BiSbSc₂Y₂ in I4mm
functional: r²SCAN+rVV10
per-atom electron population of the occupied Bi(6p) states: 3.9
bismuth 6p band centre (filled states only, Fermi level at zero): -3.25 eV
per-atom electron population of the occupied Sb(5s) states: 1.5
antimony 5s band centre (filled states only, Fermi level at zero): -10.10 eV
per-atom electron population of the occupied Sb(5p) states: 3.9
antimony 5p band centre (filled states only, Fermi level at zero): -3.35 eV

CaNbF7 in P21/m
functional: DFT (r2SCAN)
per-atom electron population of the occupied Nb(4d) states: 2.1
occupied Nb 4d band centre relative to the VBM: -3.85 eV
per-atom electron population of the occupied F(2p) states: 5.6
occupied F 2p band centre relative to the VBM: -1.97 eV

NpSbBr6 in C2
functional: r²SCAN+rVV10
per-atom electron population of the occupied Np(6d) states: 1.7
per-atom electron population of the occupied Np(5f) states: 4.2
occupied Np 5f band centre relative to the VBM: -0.24 eV
per-atom electron population of the occupied Sb(5s) states: 2.0
occupied Sb 5s band centre relative to the VBM: -8.53 eV
per-atom electron population of the occupied Sb(5p) states: 2.1

Ca₂Ga₃Ge in Pmm2
functional: DFT (r2SCAN)
per-atom electron population of the occupied Ga(4s) states: 1.1
gallium 4s band centre (filled states only, Fermi level at zero): -7.21 eV
per-atom electron population of the occupied Ga(4p) states: 2.7
gallium 4p band centre (filled states only, Fermi level at zero): -2.85 eV
per-atom electron population of the occupied Ge(4s) states: 1.3
germanium 4s band centre (filled states only, Fermi level at zero): -9.23 eV

O₁₂Si₄Tl₂U in C2/c
functional: DFT (r2SCAN)
per-atom electron population of the occupied U(5f) states: 2.5
occupied U 5f band centre relative to the VBM: -1.64 eV
per-atom electron population of the occupied Si(3p) states: 0.9
occupied Si 3p band centre relative to the VBM: -5.05 eV
per-atom electron population of the occupied O(2p) states: 5.0
occupied O 2p band centre relative to the VBM: -2.85 eV

RaCaMgBi2 in Cmc21
functional: r²SCAN+rVV10
per-atom electron population of the occupied Bi(6s) states: 1.8
occupied Bi 6s band centre relative to the VBM: -10.33 eV
per-atom electron population of the occupied Bi(6p) states: 4.9
occupied Bi 6p band centre relative to the VBM: -1.80 eV

CuBi in Pmma
functional: r²SCAN+rVV10
per-atom electron population of the occupied Cu(3d) states: 9.8
copper 3d band centre (filled states only, Fermi level at zero): -3.19 eV
per-atom electron population of the occupied Bi(6s) states: 1.9
bismuth 6s band centre (filled states only, Fermi level at zero): -10.94 eV
per-atom electron population of the occupied Bi(6p) states: 3.3
bismuth 6p band centre (filled states only, Fermi level at zero): -3.11 eV

La2FeC4 in Ibam
functional: DFT (r2SCAN)
per-atom electron population of the occupied La(5d) states: 1.8
lanthanum 5d band centre (filled states only, Fermi level at zero): -3.20 eV
per-atom electron population of the occupied La(4f) states: 0.2
lanthanum 4f band centre (filled states only, Fermi level at zero): -2.17 eV
per-atom electron population of the occupied Fe(3d) states: 6.6
iron 3d band centre (filled states only, Fermi level at zero): -2.50 eV

Ag4Ga5Al in P2/m
functional: DFT (r2SCAN)
per-atom electron population of the occupied Al(3p) states: 1.9
aluminum 3p band centre (filled states only, Fermi level at zero): -5.14 eV

C₂₀H₃₀MnN₁₆O₄S₂ in P-1
functional: r²SCAN+rVV10
per-atom electron population of the occupied Mn(3d) states: 5.2
occupied Mn 3d band centre relative to the VBM: -1.81 eV
per-atom electron population of the occupied C(2p) states: 2.6
occupied C 2p band centre relative to the VBM: -6.39 eV
per-atom electron population of the occupied O(2p) states: 4.4
occupied O 2p band centre relative to the VBM: -5.33 eV

C2H8N8O6Sr in C2/c
functional: r²SCAN+rVV10
per-atom electron population of the occupied C(2p) states: 2.1
occupied C 2p band centre relative to the VBM: -5.50 eV
per-atom electron population of the occupied O(2p) states: 4.9
occupied O 2p band centre relative to the VBM: -3.53 eV
per-atom electron population of the occupied N(2p) states: 2.9
occupied N 2p band centre relative to the VBM: -4.49 eV

AgAl₂Cl₅O in Pbca
functional: DFT (r2SCAN)
per-atom electron population of the occupied Cl(3p) states: 5.5
occupied Cl 3p band centre relative to the VBM: -2.48 eV

AuCu₂La in Cmcm
functional: DFT (r2SCAN)
per-atom electron population of the occupied Au(5d) states: 9.6
gold 5d band centre (filled states only, Fermi level at zero): -5.14 eV

O₁₁SrV₆ in P2₁/m
functional: r²SCAN+U
per-atom electron population of the occupied V(3d) states: 3.1
occupied V 3d band centre relative to the VBM: -3.25 eV
per-atom electron population of the occupied O(2p) states: 5.0
occupied O 2p band centre relative to the VBM: -4.74 eV

Bi₂RhZr₄ in I4/mcm
functional: DFT (r2SCAN)
per-atom electron population of the occupied Bi(6p) states: 3.7
bismuth 6p band centre (filled states only, Fermi level at zero): -2.81 eV

Bi2NpO6 in Pnnm
functional: r²SCAN+U
per-atom electron population of the occupied Bi(6s) states: 1.8
occupied Bi 6s band centre relative to the VBM: -7.99 eV
per-atom electron population of the occupied Bi(6p) states: 1.3
occupied Bi 6p band centre relative to the VBM: -3.51 eV
per-atom electron population of the occupied Np(6d) states: 1.7
occupied Np 6d band centre relative to the VBM: -3.66 eV

Ag₂BaBiP in P4/nmm
functional: r²SCAN+rVV10
per-atom electron population of the occupied Bi(6p) states: 3.6
bismuth 6p band centre (filled states only, Fermi level at zero): -2.95 eV
per-atom electron population of the occupied P(3p) states: 4.5
phosphorus 3p band centre (filled states only, Fermi level at zero): -2.60 eV

AlCePd₂ in Pnma
functional: DFT (r2SCAN)
per-atom electron population of the occupied Al(3p) states: 2.1
aluminum 3p band centre (filled states only, Fermi level at zero): -2.68 eV

Ag₂Au₉Mn in P4/mmm
functional: DFT (r2SCAN)
per-atom electron population of the occupied Mn(3d) states: 5.4
manganese 3d band centre (filled states only, Fermi level at zero): -3.74 eV
per-atom electron population of the occupied Ag(4d) states: 9.9
silver 4d band centre (filled states only, Fermi level at zero): -4.58 eV
per-atom electron population of the occupied Au(5d) states: 9.8
gold 5d band centre (filled states only, Fermi level at zero): -4.49 eV

RbS₂Y in R-3m
functional: r²SCAN+rVV10
per-atom electron population of the occupied Rb(4p) states: 6.0
occupied Rb 4p band centre relative to the VBM: -10.10 eV
per-atom electron population of the occupied Y(4d) states: 1.7
per-atom electron population of the occupied S(3p) states: 5.0
occupied S 3p band centre relative to the VBM: -1.39 eV

AuLa₃Si₃ in Imm2
functional: DFT (r2SCAN)
per-atom electron population of the occupied Si(3p) states: 2.9
silicon 3p band centre (filled states only, Fermi level at zero): -2.58 eV

AlAu₄Mg₅ in P4/mmm
functional: DFT (r2SCAN)
per-atom electron population of the occupied Au(5d) states: 9.8
gold 5d band centre (filled states only, Fermi level at zero): -5.10 eV
per-atom electron population of the occupied Al(3p) states: 3.0
aluminum 3p band centre (filled states only, Fermi level at zero): -3.20 eV

TmRh3B in Pm-3m
functional: DFT (r2SCAN)
per-atom electron population of the occupied Tm(5d) states: 1.9
thulium 5d band centre (filled states only, Fermi level at zero): -2.69 eV
per-atom electron population of the occupied Rh(4d) states: 8.3
rhodium 4d band centre (filled states only, Fermi level at zero): -2.63 eV
per-atom electron population of the occupied B(2p) states: 2.4
boron 2p band centre (filled states only, Fermi level at zero): -4.46 eV

Ni₂PdTi₂ in P4/mbm
functional: DFT (r2SCAN)
per-atom electron population of the occupied Ti(3d) states: 2.9
titanium 3d band centre (filled states only, Fermi level at zero): -2.23 eV
per-atom electron population of the occupied Ni(3d) states: 8.8
nickel 3d band centre (filled states only, Fermi level at zero): -2.50 eV
per-atom electron population of the occupied Pd(4d) states: 9.2
palladium 4d band centre (filled states only, Fermi level at zero): -3.38 eV